Relaxed structures from a DFT study of C on N's site at the threading edge (a-type) dislocation in AlN (P63mc)

They can include metastable forms and reference structures, such as a clean host or a free molecule. Learned potentials proposed many of the starting structures, and made any amorphous part.

The defect in the dipole's cell (Al340CN339, charge -1), relaxed in r2SCAN:
680
Lattice="26.4386 0 -0.0002 1.6211 26.9622 -0.0001 0 0 9.9566" pbc="T T T"
Al 20.435 21.867 0.013
Al 23.905 21.853 0.012
N 8.98 9.06 1.825
N 22.188 16.216 1.84
N 18.919 0.205 1.898
N 22.19 0.179 1.898
N 15.62 0.346 1.9
N 25.487 0.268 1.898
N 2.372 0.424 1.898
N 12.297 0.54 1.901
N 5.698 0.589 1.9
N 8.997 0.65 1.902
N 20.569 2.831 1.896
N 23.81 2.845 1.896
N 0.644 2.943 1.898
N 17.324 2.903 1.898
N 3.961 3.105 1.9
N 14.033 3.06 1.901
N 7.325 3.303 1.903
N 10.68 3.279 1.903
N 19.007 5.52 1.895
N 22.19 5.486 1.893
N 25.382 5.531 1.895
N 15.802 5.633 1.9
N 2.169 5.656 1.9
N 12.528 5.841 1.908
N 5.465 5.872 1.909
N 8.981 6.246 1.934
N 20.658 8.187 1.886
N 23.725 8.188 1.885
N 17.612 8.281 1.886
N 26.778 8.288 1.886
N 3.334 8.478 1.883
N 14.624 8.461 1.884
N 11.749 8.735 1.862
N 6.204 8.764 1.859
N 19.207 10.949 1.878
N 22.19 10.88 1.876
N 25.176 10.948 1.877
N 1.68 11.141 1.88
N 16.268 11.137 1.881
N 4.584 11.387 1.875
N 13.366 11.373 1.876
N 7.482 11.627 1.861
N 10.476 11.619 1.862
N 20.713 13.599 1.866
N 23.665 13.595 1.865
N 17.803 13.811 1.876
N 26.578 13.805 1.875
N 3.049 14.043 1.878
N 14.895 14.041 1.879
N 5.98 14.247 1.874
N 11.97 14.243 1.875
N 8.977 14.314 1.873
N 25.05 16.448 1.863
N 19.326 16.463 1.864
N 1.509 16.705 1.877
N 16.429 16.714 1.878
N 4.458 16.892 1.879
N 13.486 16.895 1.879
N 7.462 16.988 1.879
N 10.487 16.989 1.879
N 20.896 19.107 1.865
N 23.482 19.096 1.863
N 18.067 19.371 1.871
N 26.301 19.351 1.87
N 2.837 19.522 1.879
N 15.097 19.54 1.88
N 5.89 19.634 1.883
N 12.054 19.644 1.883
N 8.974 19.676 1.884
N 23.978 21.844 1.924
N 20.361 21.863 1.921
N 17.02 22.089 1.894
N 27.334 22.051 1.894
N 4.159 22.211 1.891
N 13.776 22.246 1.892
N 7.376 22.305 1.891
N 10.574 22.318 1.891
N 22.171 24.466 1.898
N 25.507 24.55 1.9
N 18.835 24.594 1.9
N 2.406 24.721 1.896
N 15.511 24.791 1.897
N 5.709 24.876 1.895
N 12.231 24.929 1.897
N 8.977 24.957 1.896
Al 22.189 20.642 2.296
Al 22.185 17.953 2.448
Al 18.625 21.114 2.443
Al 25.723 21.088 2.444
Al 18.935 2.008 2.475
Al 22.189 1.98 2.475
Al 15.653 2.146 2.476
Al 25.462 2.062 2.477
Al 2.33 2.216 2.477
Al 12.328 2.346 2.477
Al 5.669 2.393 2.477
Al 8.999 2.465 2.477
Al 20.59 4.626 2.479
Al 23.793 4.639 2.479
Al 0.58 4.734 2.48
Al 17.382 4.699 2.479
Al 3.855 4.893 2.482
Al 14.131 4.854 2.482
Al 7.224 5.098 2.499
Al 10.791 5.069 2.506
Al 19.105 7.315 2.483
Al 22.191 7.28 2.482
Al 25.283 7.326 2.483
Al 1.909 7.447 2.486
Al 16.05 7.427 2.485
Al 4.901 7.637 2.487
Al 13.06 7.612 2.488
Al 7.716 7.941 2.496
Al 10.227 7.917 2.493
Al 20.68 9.978 2.481
Al 23.701 9.979 2.481
Al 17.683 10.077 2.482
Al 26.703 10.083 2.482
Al 3.214 10.277 2.481
Al 14.738 10.263 2.481
Al 6.112 10.539 2.478
Al 11.838 10.517 2.477
Al 8.977 10.76 2.476
Al 19.207 12.734 2.478
Al 22.188 12.66 2.476
Al 25.173 12.733 2.478
Al 1.662 12.94 2.478
Al 16.284 12.938 2.478
Al 4.573 13.177 2.478
Al 13.374 13.166 2.478
Al 7.494 13.379 2.481
Al 10.458 13.373 2.481
Al 20.7 15.368 2.471
Al 23.673 15.362 2.471
Al 17.811 15.608 2.473
Al 26.567 15.599 2.473
Al 3.035 15.839 2.477
Al 14.907 15.84 2.477
Al 5.982 16.023 2.48
Al 11.965 16.021 2.48
Al 8.975 16.087 2.48
Al 24.957 18.235 2.462
Al 19.415 18.255 2.463
Al 1.397 18.502 2.473
Al 16.536 18.515 2.473
Al 4.39 18.678 2.476
Al 13.551 18.684 2.477
Al 7.441 18.771 2.477
Al 10.507 18.773 2.477
Al 2.573 21.296 2.465
Al 15.353 21.317 2.465
Al 5.791 21.417 2.472
Al 12.155 21.429 2.472
Al 8.977 21.462 2.474
Al 20.481 23.649 2.46
Al 23.854 23.631 2.462
Al 27.213 23.831 2.467
Al 17.133 23.875 2.466
Al 4.088 23.996 2.471
Al 13.843 24.035 2.471
Al 7.358 24.094 2.473
Al 10.597 24.109 2.474
Al 22.171 26.28 2.468
Al 25.472 26.347 2.472
Al 18.869 26.395 2.471
Al 2.36 26.509 2.474
Al 15.548 26.589 2.473
Al 5.684 26.669 2.474
Al 12.25 26.73 2.474
Al 8.978 26.757 2.474
N 7.686 7.847 4.347
N 10.26 7.83 4.348
N 8.976 10.73 4.334
N 20.686 15.333 4.347
N 23.685 15.328 4.346
N 22.184 17.888 4.305
N 19.407 18.217 4.343
N 24.967 18.195 4.341
N 18.933 2.033 4.387
N 22.191 2.005 4.386
N 25.465 2.09 4.386
N 2.333 2.247 4.388
N 15.649 2.173 4.389
N 5.674 2.422 4.393
N 12.32 2.374 4.393
N 8.998 2.49 4.393
N 20.591 4.641 4.383
N 17.384 4.714 4.385
N 23.793 4.656 4.382
N 0.578 4.752 4.384
N 3.85 4.915 4.389
N 14.133 4.873 4.39
N 7.235 5.128 4.397
N 10.768 5.106 4.397
N 19.109 7.313 4.375
N 22.192 7.281 4.375
N 25.279 7.325 4.374
N 1.895 7.439 4.373
N 16.063 7.417 4.374
N 4.869 7.611 4.367
N 13.091 7.586 4.368
N 20.677 9.966 4.369
N 23.704 9.968 4.369
N 17.676 10.059 4.37
N 26.71 10.067 4.369
N 14.732 10.241 4.37
N 3.22 10.256 4.369
N 6.116 10.508 4.358
N 11.834 10.487 4.36
N 22.188 12.64 4.36
N 19.192 12.711 4.363
N 25.186 12.71 4.362
N 1.678 12.916 4.368
N 16.267 12.913 4.368
N 13.358 13.142 4.367
N 4.588 13.154 4.366
N 7.501 13.358 4.357
N 10.45 13.352 4.357
N 17.796 15.581 4.362
N 26.582 15.572 4.361
N 3.048 15.818 4.368
N 14.894 15.817 4.369
N 5.991 16.008 4.367
N 11.956 16.005 4.367
N 8.975 16.075 4.366
N 1.398 18.483 4.367
N 16.536 18.494 4.368
N 4.391 18.671 4.373
N 13.549 18.674 4.373
N 7.442 18.768 4.373
N 10.506 18.769 4.373
N 22.187 20.711 4.398
N 18.621 21.115 4.385
N 25.723 21.09 4.387
N 2.57 21.306 4.384
N 15.356 21.324 4.384
N 5.79 21.428 4.381
N 12.156 21.437 4.381
N 8.977 21.472 4.38
N 20.483 23.692 4.386
N 23.848 23.671 4.387
N 17.128 23.902 4.385
N 27.215 23.861 4.384
N 4.092 24.022 4.384
N 7.36 24.116 4.384
N 10.597 24.128 4.384
N 13.839 24.057 4.384
N 22.17 26.314 4.388
N 18.864 26.426 4.389
N 25.475 26.378 4.388
N 2.365 26.543 4.386
N 15.54 26.619 4.389
N 5.689 26.7 4.388
N 8.979 26.782 4.388
N 12.246 26.755 4.388
Al 12.54 5.846 4.943
Al 5.449 5.879 4.942
Al 8.978 6.301 4.865
Al 8.979 9.001 4.946
Al 18.918 0.224 4.962
Al 22.19 0.198 4.962
Al 25.485 0.291 4.963
Al 15.62 0.366 4.963
Al 2.371 0.452 4.963
Al 5.699 0.612 4.962
Al 12.297 0.56 4.962
Al 8.997 0.668 4.961
Al 20.57 2.846 4.964
Al 17.325 2.92 4.963
Al 23.81 2.863 4.964
Al 0.642 2.965 4.963
Al 3.958 3.13 4.961
Al 14.034 3.081 4.961
Al 7.324 3.326 4.955
Al 10.68 3.304 4.955
Al 19.012 5.528 4.964
Al 22.19 5.495 4.964
Al 25.377 5.542 4.963
Al 15.814 5.64 4.96
Al 2.157 5.667 4.959
Al 20.659 8.185 4.968
Al 23.724 8.188 4.968
Al 17.616 8.274 4.968
Al 26.774 8.283 4.968
Al 14.631 8.445 4.968
Al 3.326 8.463 4.968
Al 6.208 8.728 4.959
Al 11.747 8.7 4.96
Al 19.201 10.938 4.969
Al 22.19 10.873 4.969
Al 25.181 10.938 4.969
Al 1.688 11.125 4.968
Al 16.26 11.12 4.968
Al 4.594 11.366 4.967
Al 13.355 11.35 4.967
Al 7.492 11.599 4.965
Al 10.464 11.591 4.965
Al 20.706 13.586 4.967
Al 23.671 13.583 4.967
Al 17.793 13.794 4.966
Al 26.588 13.789 4.966
Al 3.061 14.024 4.967
Al 14.883 14.021 4.967
Al 5.991 14.229 4.968
Al 11.958 14.224 4.968
Al 8.977 14.3 4.967
Al 22.187 16.199 4.961
Al 19.328 16.444 4.963
Al 25.049 16.428 4.963
Al 1.509 16.688 4.966
Al 16.429 16.696 4.966
Al 4.46 16.879 4.97
Al 13.483 16.881 4.97
Al 7.464 16.98 4.97
Al 10.485 16.981 4.97
Al 20.94 19.043 4.96
Al 23.442 19.024 4.963
Al 18.106 19.347 4.971
Al 26.262 19.327 4.971
Al 2.818 19.515 4.971
Al 15.116 19.53 4.97
Al 5.883 19.634 4.97
Al 12.062 19.642 4.97
Al 8.975 19.678 4.969
Al 20.373 21.886 4.97
Al 23.945 21.859 4.964
Al 17.036 22.101 4.965
Al 27.314 22.066 4.965
Al 4.15 22.226 4.966
Al 7.374 22.318 4.966
Al 10.577 22.329 4.966
Al 13.785 22.256 4.965
Al 22.169 24.489 4.964
Al 18.84 24.61 4.964
Al 25.499 24.566 4.964
Al 2.4 24.744 4.964
Al 15.515 24.81 4.963
Al 5.708 24.898 4.964
Al 12.233 24.945 4.963
Al 8.978 24.975 4.964
N 11.75 8.735 6.84
N 6.204 8.764 6.838
N 8.98 9.06 6.803
N 7.482 11.627 6.84
N 10.476 11.619 6.84
N 20.714 13.603 6.844
N 23.664 13.599 6.843
N 22.188 16.225 6.816
N 19.328 16.468 6.845
N 25.049 16.451 6.844
N 20.9 19.122 6.809
N 23.479 19.107 6.81
N 26.3 19.352 6.849
N 18.92 0.205 6.877
N 22.19 0.178 6.876
N 15.62 0.345 6.878
N 25.486 0.267 6.876
N 2.372 0.424 6.876
N 12.297 0.54 6.879
N 5.698 0.589 6.878
N 8.997 0.65 6.88
N 20.569 2.831 6.874
N 23.81 2.845 6.875
N 0.644 2.942 6.876
N 17.324 2.903 6.876
N 3.961 3.105 6.878
N 14.033 3.06 6.879
N 7.324 3.303 6.882
N 10.68 3.279 6.882
N 19.007 5.52 6.873
N 22.19 5.486 6.872
N 25.381 5.532 6.873
N 15.802 5.633 6.878
N 2.169 5.656 6.878
N 12.528 5.841 6.887
N 5.465 5.872 6.887
N 8.981 6.246 6.912
N 20.658 8.187 6.864
N 23.725 8.189 6.864
N 17.612 8.281 6.865
N 26.778 8.288 6.864
N 3.334 8.478 6.861
N 14.624 8.461 6.862
N 19.208 10.95 6.856
N 22.19 10.881 6.854
N 25.175 10.949 6.856
N 1.68 11.142 6.859
N 16.268 11.138 6.859
N 4.584 11.388 6.853
N 13.366 11.373 6.854
N 17.804 13.813 6.855
N 26.577 13.806 6.854
N 3.049 14.043 6.856
N 14.895 14.041 6.857
N 5.98 14.247 6.852
N 11.97 14.243 6.853
N 8.977 14.314 6.851
N 1.508 16.705 6.855
N 16.43 16.715 6.855
N 4.458 16.892 6.857
N 13.486 16.895 6.857
N 7.462 16.988 6.857
N 10.487 16.989 6.857
N 18.069 19.373 6.85
N 2.836 19.522 6.858
N 15.098 19.54 6.859
N 5.89 19.634 6.861
N 12.055 19.644 6.862
N 8.974 19.676 6.862
N 23.968 21.842 6.853
N 20.361 21.865 6.852
N 17.02 22.089 6.871
N 27.332 22.051 6.87
N 4.158 22.211 6.869
N 13.776 22.245 6.87
N 7.376 22.305 6.869
N 10.574 22.318 6.87
N 22.17 24.466 6.88
N 25.506 24.547 6.877
N 18.836 24.593 6.878
N 2.405 24.72 6.873
N 15.511 24.791 6.875
N 5.709 24.875 6.874
N 12.231 24.928 6.875
N 8.977 24.957 6.874
Al 22.185 17.965 7.43
Al 24.95 18.243 7.444
Al 19.423 18.265 7.443
Al 22.191 20.658 7.374
Al 18.626 21.116 7.43
Al 25.72 21.089 7.428
Al 2.572 21.295 7.444
Al 15.353 21.317 7.445
Al 5.79 21.417 7.45
Al 20.482 23.643 7.444
Al 23.852 23.623 7.443
Al 27.213 23.831 7.447
Al 17.132 23.875 7.447
Al 4.088 23.995 7.45
Al 13.843 24.035 7.45
Al 18.935 2.007 7.454
Al 22.189 1.98 7.454
Al 15.653 2.146 7.455
Al 25.461 2.062 7.455
Al 2.33 2.216 7.456
Al 12.328 2.346 7.456
Al 5.669 2.393 7.455
Al 8.999 2.465 7.455
Al 20.59 4.626 7.457
Al 23.793 4.639 7.457
Al 0.58 4.734 7.459
Al 17.382 4.699 7.458
Al 3.854 4.893 7.461
Al 14.131 4.854 7.461
Al 7.224 5.098 7.478
Al 10.791 5.069 7.484
Al 19.105 7.315 7.461
Al 22.191 7.28 7.46
Al 25.283 7.326 7.461
Al 1.909 7.447 7.464
Al 16.05 7.428 7.463
Al 4.901 7.637 7.465
Al 13.061 7.612 7.466
Al 7.716 7.941 7.474
Al 10.227 7.917 7.471
Al 20.68 9.978 7.459
Al 23.701 9.98 7.459
Al 17.684 10.078 7.46
Al 26.703 10.084 7.46
Al 3.214 10.278 7.459
Al 14.738 10.264 7.459
Al 6.112 10.539 7.456
Al 11.839 10.517 7.455
Al 8.977 10.76 7.454
Al 19.208 12.736 7.456
Al 22.188 12.662 7.454
Al 25.172 12.735 7.456
Al 1.661 12.941 7.457
Al 16.284 12.939 7.456
Al 4.573 13.177 7.457
Al 13.374 13.166 7.456
Al 7.494 13.379 7.459
Al 10.459 13.373 7.459
Al 20.702 15.372 7.451
Al 23.67 15.366 7.451
Al 17.813 15.611 7.454
Al 26.566 15.601 7.454
Al 3.034 15.84 7.456
Al 14.908 15.84 7.456
Al 5.982 16.023 7.458
Al 11.965 16.021 7.458
Al 8.975 16.087 7.459
Al 1.396 18.502 7.454
Al 16.538 18.515 7.454
Al 4.389 18.678 7.455
Al 13.551 18.684 7.455
Al 7.441 18.771 7.456
Al 10.507 18.773 7.456
Al 12.155 21.429 7.451
Al 8.977 21.462 7.452
Al 7.358 24.094 7.451
Al 10.597 24.109 7.452
Al 22.171 26.28 7.45
Al 25.472 26.346 7.451
Al 18.869 26.394 7.451
Al 2.36 26.509 7.452
Al 15.548 26.589 7.451
Al 5.684 26.669 7.452
Al 12.25 26.73 7.452
Al 8.978 26.757 7.452
N 4.869 7.611 9.345
N 13.091 7.586 9.346
N 7.686 7.847 9.325
N 10.26 7.83 9.326
N 20.677 9.965 9.347
N 23.704 9.968 9.347
N 17.676 10.059 9.348
N 26.71 10.067 9.347
N 14.732 10.241 9.348
N 3.22 10.256 9.348
N 6.116 10.509 9.337
N 11.834 10.487 9.338
N 8.976 10.73 9.312
N 22.188 12.639 9.338
N 19.192 12.709 9.341
N 25.187 12.709 9.34
N 1.677 12.917 9.346
N 16.268 12.914 9.346
N 13.359 13.142 9.345
N 4.588 13.154 9.344
N 7.501 13.358 9.335
N 10.45 13.352 9.336
N 20.685 15.329 9.325
N 23.686 15.324 9.325
N 17.798 15.583 9.341
N 26.58 15.575 9.34
N 3.047 15.818 9.346
N 14.895 15.817 9.347
N 5.99 16.009 9.345
N 11.956 16.005 9.345
N 8.975 16.075 9.344
N 22.183 17.874 9.284
N 19.414 18.224 9.322
N 24.954 18.206 9.321
N 1.395 18.484 9.346
N 16.537 18.494 9.347
N 18.933 2.032 9.365
N 22.191 2.005 9.364
N 25.465 2.091 9.364
N 2.334 2.247 9.366
N 15.648 2.173 9.367
N 5.674 2.422 9.371
N 12.32 2.374 9.371
N 8.998 2.49 9.372
N 20.591 4.64 9.361
N 17.384 4.714 9.363
N 23.793 4.655 9.361
N 0.578 4.753 9.362
N 3.85 4.915 9.367
N 14.133 4.873 9.368
N 7.235 5.129 9.375
N 10.768 5.106 9.375
N 19.109 7.312 9.353
N 22.192 7.281 9.353
N 25.279 7.325 9.353
N 1.895 7.439 9.351
N 16.063 7.417 9.352
N 4.391 18.671 9.351
N 13.55 18.674 9.351
N 7.442 18.768 9.352
N 10.506 18.769 9.352
N 18.613 21.124 9.368
N 25.734 21.101 9.367
N 2.573 21.307 9.362
N 15.353 21.326 9.362
N 5.791 21.428 9.36
N 12.156 21.438 9.36
N 8.977 21.472 9.359
N 20.473 23.695 9.368
N 23.862 23.678 9.368
N 17.124 23.905 9.364
N 27.22 23.864 9.363
N 4.093 24.023 9.363
N 7.36 24.116 9.362
N 10.597 24.128 9.362
N 13.838 24.057 9.363
N 22.17 26.314 9.368
N 18.862 26.426 9.368
N 25.478 26.381 9.366
N 2.366 26.544 9.365
N 15.539 26.62 9.367
N 5.689 26.7 9.366
N 8.979 26.782 9.366
N 12.245 26.755 9.367
C 22.177 20.745 9.454
Al 8.978 6.301 9.843
Al 18.918 0.222 9.94
Al 22.19 0.197 9.94
Al 25.486 0.291 9.941
Al 15.62 0.366 9.94
Al 2.372 0.452 9.942
Al 5.699 0.612 9.94
Al 12.297 0.561 9.94
Al 8.997 0.668 9.939
Al 20.57 2.845 9.942
Al 17.325 2.92 9.941
Al 23.81 2.863 9.942
Al 0.642 2.965 9.941
Al 3.958 3.13 9.94
Al 14.034 3.081 9.939
Al 7.324 3.327 9.933
Al 10.679 3.304 9.933
Al 19.012 5.527 9.942
Al 22.19 5.495 9.943
Al 25.377 5.542 9.941
Al 15.814 5.64 9.938
Al 2.157 5.667 9.937
Al 12.54 5.846 9.922
Al 5.449 5.88 9.92
Al 20.659 8.185 9.946
Al 23.724 8.188 9.946
Al 17.616 8.274 9.946
Al 26.774 8.283 9.946
Al 14.631 8.445 9.947
Al 3.326 8.464 9.946
Al 6.208 8.728 9.938
Al 11.747 8.7 9.938
Al 8.979 9.001 9.924
Al 19.201 10.937 9.947
Al 22.19 10.872 9.947
Al 25.182 10.938 9.947
Al 1.688 11.126 9.946
Al 16.26 11.12 9.946
Al 4.594 11.366 9.945
Al 13.355 11.35 9.945
Al 7.492 11.599 9.943
Al 10.464 11.591 9.943
Al 20.706 13.584 9.946
Al 23.671 13.581 9.946
Al 17.794 13.795 9.943
Al 26.587 13.791 9.943
Al 3.061 14.025 9.945
Al 14.883 14.021 9.945
Al 5.991 14.229 9.946
Al 11.959 14.224 9.946
Al 8.977 14.3 9.945
Al 22.187 16.194 9.938
Al 25.044 16.437 9.937
Al 19.332 16.451 9.936
Al 1.507 16.689 9.945
Al 16.431 16.697 9.945
Al 4.46 16.879 9.948
Al 13.484 16.881 9.948
Al 7.463 16.98 9.948
Al 10.486 16.981 9.948
Al 20.95 19.066 9.949
Al 23.423 19.055 9.949
Al 26.256 19.335 9.944
Al 18.11 19.354 9.944
Al 2.816 19.516 9.948
Al 15.118 19.531 9.948
Al 5.883 19.634 9.948
Al 12.062 19.642 9.948
Al 8.975 19.678 9.948
Al 17.04 22.101 9.941
Al 27.313 22.067 9.942
Al 4.15 22.227 9.944
Al 7.374 22.318 9.944
Al 10.577 22.33 9.944
Al 13.785 22.257 9.943
Al 22.169 24.481 9.934
Al 18.843 24.606 9.94
Al 25.499 24.566 9.94
Al 2.401 24.745 9.942
Al 15.515 24.81 9.941
Al 5.708 24.898 9.943
Al 12.233 24.946 9.942
Al 8.978 24.975 9.942
